Simulation summary

We ran r2SCAN on the (001) surface of tetragonal barium osmium boride (BaOs2B2) [I4/mmm] and found that its work function Φ is 1.84 eV. When the (011) surface of monoclinic InO4Sb [P21/c] is calculated with HSE06, with the vacuum from r2SCAN+rVV10, the HSE06-calculated ionization energy (IE) is 8.91 eV and the HSE06 electron affinity of the most stable surface is 6.46 eV. We ran learned potential, on a structure that it relaxed and DFT didn't on the (010) surface of TbMgNi [Cmcm] and found that its machine-learning force field (MLFF) adsorption energy ΔE_ads of H at a geometry relaxed only with the MLFF is -0.76 eV, its adsorption energy of CH3 predicted by a machine-learned interatomic potential on its own optimized structure, with no DFT optimization is 0.27 eV and its adsorption energy difference (H minus CH3) from a machine-learning interatomic potential at its own optimized geometry without DFT reoptimization is -1.04 eV. When magnesium-doped GaAs with a dopant concentration of 10^16.87 cm⁻³, annealed at 500 °C after growth at 1000 °C, an anion share of 0 and a hydrogen partial pressure of 10^−2 bar is calculated with VASP (PBEsol) (remark: in holes, at the solubility limit), the log₁₀(doping limit/cm⁻³) is 19.75.